First-principles data

An N atom (in C4H12N2Si; bonded to 2 C and Si; accepting an H bond from O) of the adsorbed product of the step O-SiH(NMe2)2* + H → O-Si(NMe2)2* + H2 (earlier: SiH(NMe2)3 binds at O-H and loses NMe2 as HNMe2) on (101) face of alpha-cristobalite SiO₂ carrying 4.9 hydroxyls per square nanometre as single silanols (areal coverage of 0.61 per square nanometer) was studied in HSE06 ΔSCF on r2SCAN+rVV10 geometries (remark: not checked against measurements; the product may have lower forms), where its N 1s CLS (ref.: N bonded to 2 C and Si in SiH(NMe2)3 gas) equals 0.68 eV.